First-principles data

Within AMSET without the carriers' screening of phonons (r²SCAN's bands fitted to HSE06's, with spin-orbit coupling), tetragonal ordered CdTe0.2S0.8 (I-4m2) is found to have an electron mobility at 600 K (AMSET) of 102 cm²/Vs, an AMSET power factor at 600 K and optimal electron doping of 3.5 μW/(cm K²), a S (AMSET, ne = 10¹⁹ cm⁻³, T = 600 K) of -165 μV/K, a maximum figure of merit zT under electron doping at 600 K using an assumed lattice thermal conductivity of 0.18, a μe (AMSET, 600 K, second-best axis) of 103 cm²/Vs and an electron POP scattering rate at 600 K (undoped crystal) of 98.9 per ps.
Within AMSET without the carriers' screening of phonons (r²SCAN's bands fitted to HSE06's, with spin-orbit coupling), ZnBe2S3 (Fdd2) is found to have an electron mobility at 600 K (AMSET) of 46 cm²/Vs, an AMSET power factor at 600 K and optimal electron doping of 13.5 μW/(cm K²), a S (AMSET, ne = 10¹⁹ cm⁻³, T = 600 K) of -317 μV/K, a maximum figure of merit zT under electron doping at 600 K using an assumed lattice thermal conductivity of 0.44, a μe (AMSET, 600 K, second-best axis) of 52 cm²/Vs and an electron POP scattering rate at 600 K (undoped crystal) of 91.5 per ps.
Sc2SeS2 (Immm) was studied in AMSET without the carriers' screening of phonons (r²SCAN's bands fitted to HSE06's, with spin-orbit coupling), where its electron mobility at 600 K (AMSET) equals 18 cm²/Vs, its AMSET power factor at 600 K and optimal electron doping equals 15.5 μW/(cm K²), its S (AMSET, ne = 10¹⁹ cm⁻³, T = 600 K) equals -351 μV/K, its maximum figure of merit zT under electron doping at 600 K using an assumed lattice thermal conductivity equals 0.40, its μe (AMSET, 600 K, second-best axis) equals 13 cm²/Vs and its electron POP scattering rate at 600 K (undoped crystal) equals 170.3 per ps.
NaNiIO6 (P312) was studied in AMSET without the carriers' screening of phonons (r²SCAN's bands fitted to HSE06's, with spin-orbit coupling), where its electron mobility at 600 K (AMSET) equals 1 cm²/Vs, its AMSET power factor at 600 K and optimal electron doping equals 2.4 μW/(cm K²), its S (AMSET, ne = 10¹⁹ cm⁻³, T = 600 K) equals -560 μV/K, its maximum figure of merit zT under electron doping at 600 K using an assumed lattice thermal conductivity equals 0.14, its μe (AMSET, 600 K, second-best axis) equals 1 cm²/Vs and its electron POP scattering rate at 600 K (undoped crystal) equals 536.7 per ps.
Within AMSET without the carriers' screening of phonons (r²SCAN's bands fitted to HSE06's, with spin-orbit coupling), hexagonal Zr2N2S (P63/mmc) is found to have an electron mobility at 600 K (AMSET) of 48 cm²/Vs, an AMSET power factor at 600 K and optimal electron doping of 9.7 μW/(cm K²), a S (AMSET, ne = 10¹⁹ cm⁻³, T = 600 K) of -300 μV/K, a maximum figure of merit zT under electron doping at 600 K using an assumed lattice thermal conductivity of 0.42, a μe (AMSET, 600 K, second-best axis) of 60 cm²/Vs and an electron POP scattering rate at 600 K (undoped crystal) of 84.7 per ps.
Within AMSET without the carriers' screening of phonons (r²SCAN's bands fitted to HSE06's, with spin-orbit coupling), orthorhombic AlCd2AgS4 (Pmn21) (temperature: 600, bands: hse06, carriers: electrons, doping: 19) is found to have an electron mobility at 600 K (AMSET) of 59 cm²/Vs, a μe (AMSET, 600 K, second-best axis) of 57 cm²/Vs, a relative contribution of polar optical phonons to electron scattering in the pure crystal at 600 K of 95 %, an electron POP scattering rate at 600 K (undoped crystal) of 121.9 per ps, an AMSET carrier mobility at an n-type doping level of 10¹⁹ cm⁻³ and T = 600 K of 47 cm²/Vs and an electrical conductivity at an electron concentration of 10¹⁹ cm⁻³ and 600 K (AMSET) of 76 S/cm.
Within AMSET, without screening, in r²SCAN with spin-orbit coupling, GaCsS2-mC16 (temperature: 600, carriers: electrons, doping: 19) is found to have an electron mobility at 600 K (AMSET) of 2 cm²/Vs, a S (AMSET, ne = 10¹⁹ cm⁻³, T = 600 K) of -494 μV/K and an AMSET power factor at 600 K and optimal electron doping of 4.1 μW/(cm K²).
Within AMSET without the carriers' screening of phonons (r²SCAN's bands fitted to HSE06's, with spin-orbit coupling), orthorhombic CdSiAsP (I212121) is found to have an electron mobility at 600 K (AMSET) of 126 cm²/Vs, an AMSET power factor at 600 K and optimal electron doping of 27.4 μW/(cm K²), a S (AMSET, ne = 10¹⁹ cm⁻³, T = 600 K) of -309 μV/K, a maximum figure of merit zT under electron doping at 600 K using an assumed lattice thermal conductivity of 0.81, a μe (AMSET, 600 K, second-best axis) of 136 cm²/Vs and an electron POP scattering rate at 600 K (undoped crystal) of 37.3 per ps.